Simulation summary

Crystal, Space group, System, Theory, Energy relative to the unstrained cell [meV/atom], "Mean in-plane stress, positive in tension [GPa]"
Mo2STe3, #164, -1% isotropic strain within the (0001) plane, BEEF-vdW, 2.634, -1.613